First-principles data

1. tetragonal Sc2Sr2BaO6 (I4/mmm, tetragonal), Ca at the Sr position, 1 of 6 replaced: HISS theoretical largest gap near EF 3.956 eV, theoretical occupied-unoccupied gap 3.956 eV
2. orthorhombic ordered MgS0.25Te0.75 (Pmm2, orthorhombic), neutral Te-on-S antisite defect, 32 atoms per supercell: hybrid DFT (HSE06) theoretical largest gap near EF 2.872 eV, theoretical occupied-unoccupied gap 2.872 eV
3. cubic CuBC4N4 (P-43m, cubic), Zn at the B position, 1 of 4 replaced: r2SCAN-L theoretical largest gap near EF 3.134 eV, theoretical occupied-unoccupied gap 0.000 eV
4. rhombohedral K2B2ZrO6 (R-3m, rhombohedral), Sr at the K position, 1 of 8 replaced: hybrid DFT (HSE06) theoretical largest gap near EF 4.783 eV, theoretical occupied-unoccupied gap 0.356 eV, total spin moment per cell 1 Bohr magnetons, maximum local spin moment 0.631 Bohr magnetons
5. monoclinic Zn7S5Te2 (Cm, monoclinic), I at the Te position (site 2 of 2), 25% I-doped: hybrid DFT (HSE06) theoretical largest gap near EF 1.920 eV, theoretical occupied-unoccupied gap 0.000 eV
6. monoclinic GdH2O2Cl (P21/m, monoclinic): DFT (PBEsol) theoretical largest gap near EF 3.180 eV, theoretical occupied-unoccupied gap 3.180 eV
7. triclinic ordered PbS0.5Se0.25Te0.25 (P-1, triclinic), neutral Li interstitial, 32 atoms per supercell: hybrid DFT (HSE06) theoretical largest gap near EF 0.833 eV, theoretical occupied-unoccupied gap 0.000 eV
8. Li2MnSnSe4 (I-4), neutral Se interstitial, 32-atom cell: DFT (r2SCAN) theoretical largest gap near EF 0.926 eV, theoretical occupied-unoccupied gap 0.926 eV [lab value: undoped Li2MnSnSe4 (orthorhombic): band gap 2.03 eV]
9. perovskite GaYO3, Se at the O position (4-fold site), 1 of 24 replaced: hybrid DFT (HSE06) theoretical largest gap near EF 4.414 eV, theoretical occupied-unoccupied gap 4.414 eV
10. monoclinic HgCu2SiS3Te (Cm, monoclinic), Sb at the Si position, 1 of 4 replaced: DFT-LDA theoretical largest gap near EF 0.218 eV, theoretical occupied-unoccupied gap 0.000 eV
11. rhombohedral Al4Ga3P2As5 (R3m, rhombohedral): DFT (r2SCAN) theoretical largest gap near EF 1.407 eV, theoretical occupied-unoccupied gap 1.407 eV
12. trigonal ordered K1.5Na0.5FeO4 (P-3m1, trigonal), Co at the Fe position, 1 of 6 replaced: DD-RSH-CAM (remark: doubtful: the run may have ended in a false, metastable or unconverged electronic or spin state) theoretical largest gap near EF 2.383 eV, theoretical occupied-unoccupied gap 0.000 eV, total spin moment per cell 11 Bohr magnetons
13. orthorhombic Bi3AsS6 (Cmc21, orthorhombic), Se at the S position (next to 1 As and 3 Bi), 1 of 24 replaced: hybrid DFT (HSE06) theoretical largest gap near EF 1.966 eV, theoretical occupied-unoccupied gap 1.966 eV
14. SiTe2, neutral Te vacancy (site 2 of 2) in a sheet, 24-atom cell: HSE12 theoretical largest gap near EF 2.490 eV, theoretical occupied-unoccupied gap 2.490 eV
15. HfZrPtS6 (P3m1), P substituting for S (site 5 of 6), 1 in 24: HSE06+D3(BJ) theoretical largest gap near EF 0.673 eV, theoretical occupied-unoccupied gap 0.673 eV, total spin moment per cell 1 Bohr magnetons, maximum local spin moment 0.290 Bohr magnetons
16. monoclinic CdCu2SiS3Te (Cm, monoclinic), Bi at the S position (site 1 of 2), 1 of 12 replaced: HISS theoretical largest gap near EF 0.746 eV, theoretical occupied-unoccupied gap 0.746 eV, total spin moment per cell 1 Bohr magnetons, maximum local spin moment 0.235 Bohr magnetons